First-principles data

Q: What does DFT-PBEsol give for Mn2 Ni3 Pd2 (C2/m, #12)?
A: The mean distance between the manganese site and the 12 closest atoms is 2.628 Å.

Q: What does DFT-PBEsol give for Mn4 Ni5 Pt1 (C2/m, #12)?
A: The mean distance between the manganese site and the 12 closest atoms is 2.578 Å.

Task: estimate the DFT-PBEsol result for Co4PdMn (Cm) (remark: doubtful).
Answer: mean distance between the manganese site and the 12 closest atoms 2.488 Å

Q: What does DFT-r2SCAN give for FePt2Mn6 (C2/m) (remark: not the ground state)?
A: The mean distance between the manganese site and the 12 closest atoms is 2.766 Å.

Q: What does DFT-r2SCAN give for Mn2 Ni2 Pt3 (Cm, #8)?
A: The mean distance between the manganese site and the 12 closest atoms is 2.742 Å.

Q: What does DFT-PBEsol give for FeMn2Ni (P2/m) (remark: doubtful)?
A: The mean distance between the manganese site and the 12 closest atoms is 2.467 Å.